Crystal & Space group & Functional & Result \\
\hline
K$_3$LiU$_2$S$_6$ & C2/m, no. 12 & r²SCAN+rVV10 & average QTAIM charge of K 0.80 e; average QTAIM charge of Li 0.92 e; average QTAIM charge of U 2.10 e; average QTAIM charge of S -1.26 e \\
FeRhIr$_6$ & P4/mmm, no. 123 & DFT (r2SCAN) & average QTAIM charge of Fe 0.90 e; average QTAIM charge of Rh 0.19 e; average QTAIM charge of Ir -0.18 e \\
thallium lead uranium sulfide Tl2Pb2US6 & C2/m & r²SCAN+rVV10 & average QTAIM charge of Tl 0.64 e; average QTAIM charge of Pb 1.09 e; average QTAIM charge of U 2.15 e; average QTAIM charge of S -0.93 e \\
C$_9$H$_{27}$Si$_3$Sn & R32, no. 155 & r²SCAN+rVV10 & average QTAIM charge of Sn -0.03 e; average QTAIM charge of Si 2.18 e; average QTAIM charge of C -0.77 e; average QTAIM charge of H 0.01 e \\
Y$_2$FeIr$_4$Si$_3$ & P-4m2, no. 115 & DFT (r2SCAN) & average QTAIM charge of Y 1.82 e; average QTAIM charge of Fe 0.50 e; average QTAIM charge of Ir -1.85 e; average QTAIM charge of Si 1.08 e \\
BaGaN & Pmma & r²SCAN+rVV10 & average QTAIM charge of Ba 1.33 e; average QTAIM charge of Ga 0.34 e; average QTAIM charge of N -1.68 e \\
C$_{18}$H$_{10}$Cl$_2$N$_2$O & P-1, no. 2 & r²SCAN+rVV10 & average QTAIM charge of C 0.18 e; average QTAIM charge of H 0.09 e; average QTAIM charge of O -1.18 e; average QTAIM charge of N -1.25 e; average QTAIM charge of Cl -0.21 e \\
Pa$_2$O$_5$ & C2/c, no. 15 & DFT (r2SCAN) & average QTAIM charge of Pa 3.02 e; average QTAIM charge of O -1.21 e \\
FeSeO$_4$ & Pmn2$_1$, no. 31 & r²SCAN+U & average QTAIM charge of Fe 1.57 e; average QTAIM charge of Se 2.97 e; average QTAIM charge of O -1.13 e \\
LaY$_2$Sn & P4/mmm, no. 123 & DFT (r2SCAN) & average QTAIM charge of La 0.49 e; average QTAIM charge of Y 0.84 e; average QTAIM charge of Sn -2.17 e \\
Tb$_6$Al$_3$Si & I4/mcm, no. 140 & DFT (r2SCAN) & average QTAIM charge of Tb 1.22 e; average QTAIM charge of Al -1.75 e; average QTAIM charge of Si -2.05 e \\
HfNbRh$_6$ & P-6m2, no. 187 & DFT (r2SCAN) & average QTAIM charge of Hf 1.78 e; average QTAIM charge of Nb 1.48 e; average QTAIM charge of Rh -0.54 e \\
BiInWO$_6$ & P-31c, no. 163 & DFT (r2SCAN) & average QTAIM charge of Bi 2.11 e; average QTAIM charge of In 2.01 e; average QTAIM charge of W 3.14 e; average QTAIM charge of O -1.21 e \\
Sc$_2$PdGe & P2$_1$/m, no. 11 & DFT (r2SCAN) & average QTAIM charge of Sc 1.59 e; average QTAIM charge of Pd -1.66 e; average QTAIM charge of Ge -1.52 e \\
C9H17NO6 & P21 & r²SCAN+rVV10 & average QTAIM charge of C 0.56 e; average QTAIM charge of H 0.21 e; average QTAIM charge of O -1.24 e; average QTAIM charge of N -1.10 e \\
MnSeO$_3$ & Pnma, no. 62 & r²SCAN+U & average QTAIM charge of Mn 1.58 e; average QTAIM charge of Se 2.05 e; average QTAIM charge of O -1.21 e \\
SrFe(PO$_4$)F$_2$ & P2$_1$/c, no. 14 & r²SCAN+U & average QTAIM charge of Sr 1.74 e; average QTAIM charge of Fe 2.08 e; average QTAIM charge of P 3.87 e; average QTAIM charge of O -1.53 e; average QTAIM charge of F -0.79 e \\
MgSi$_{23}$ & Pm-3n, no. 223 & DFT (r2SCAN) & average QTAIM charge of Mg 1.23 e; average QTAIM charge of Si -0.05 e \\
Ba$_2$Au$_3$Zn$_4$Bi & P-4m2, no. 115 & DFT (r2SCAN) & average QTAIM charge of Ba 1.32 e; average QTAIM charge of Au -1.02 e; average QTAIM charge of Zn 0.20 e; average QTAIM charge of Bi -0.39 e \\
MnAsO$_4$ & P2$_1$/c, no. 14 & r²SCAN+U & average QTAIM charge of Mn 1.91 e; average QTAIM charge of As 2.87 e; average QTAIM charge of O -1.19 e \\
V2Rh2Pd & P4/mbm & DFT (r2SCAN) & average QTAIM charge of V 1.20 e; average QTAIM charge of Rh -0.99 e; average QTAIM charge of Pd -0.42 e \\
MgPd$_2$Ga$_2$ & C2/c, no. 15 & DFT (r2SCAN) & average QTAIM charge of Mg 1.60 e; average QTAIM charge of Pd -1.07 e; average QTAIM charge of Ga 0.27 e \\
CsSmGeS$_4$ & P2$_1$2$_1$2$_1$, no. 19 & r²SCAN+rVV10 & average QTAIM charge of Cs 0.84 e; average QTAIM charge of Sm 1.98 e; average QTAIM charge of Ge 1.40 e; average QTAIM charge of S -1.05 e \\
PrNi4B & P6/mmm & DFT (r2SCAN) & average QTAIM charge of Pr 1.48 e; average QTAIM charge of Ni -0.28 e; average QTAIM charge of B -0.35 e \\